Computed values

| Crystal | Symmetry | System | Functional | Remark | Result |
|---|---|---|---|---|---|
| Mg3La3AuIn2 | P31m | substitutional Al impurity at the In site, sublattice concentration 1/12 | PBEsol | - | electronic density of states near the Fermi level (within about 0.4 eV) 0.845 states/eV per atom |
| YTiIr2Al | I-4m2 | neutral Y vacancy defect, supercell size: 25 atoms | MN15-L | - | electronic density of states near the Fermi level (within about 0.4 eV) 0.649 states/eV per atom |
| AgCuSnTe3 | P21/m | neutral Te on the Ag site, 24-atom supercell, referenced to the pure elements | PET-OMat-S (machine-learned potential) | - | energy of formation 0.43 eV |
| Na2Tl3Br5 | C2/m | (110) facet, slab thickness = 8.4 Å | GAM | doubtful: it includes the strain energy of another functional's geometry | E_surf 0.22 J/m^2 |
| Pb6SnTe7 | R-3 | substitutional Bi impurity at the Te site (next to 5 Pb and 1 Sn), sublattice concentration 1/14 | LDA | - | theoretical gap between the highest occupied and lowest unoccupied levels 0.000 eV |
| Mg2Ge | P-62m | (10-10) surface, 6.2 Å film | HSE12 | doubtful: it includes the strain energy of another functional's geometry | E_surf 0.98 J/m^2 |
| Sc4Ru3Co | I4/mmm | (100) surface, 8.9 Å film | PBEsol | - | electronic density of states near the Fermi level (within about 0.2 eV) 1.033 states/eV per atom |
| YCoGe2 | Cmcm | (100) facet, slab thickness = 10.2 Å | r2SCAN | - | electronic density of states near the Fermi level (within about 0.2 eV) 0.741 states/eV per atom |
| YbFe2 | P63/mmc | (10-10) surface, 8.6 Å film | optPBE-vdW | doubtful: it includes the strain energy of another functional's geometry | E_surf 1.02 J/m^2 |
| YRh2B2C | I4/mmm | (100) facet, slab thickness = 7.5 Å | HISS+SOC | - | vacuum work function 4.29 eV |
| Nb3S4 | P63/m | - | SOGGA11 | - | electronic density of states near the Fermi level (within about 0.4 eV) 0.438 states/eV per atom |
| PbSn2Se2Te | P3m1 | (11-20) facet, slab thickness = 6.5 Å | MS-B86bl | - | ionization energy 4.44 eV |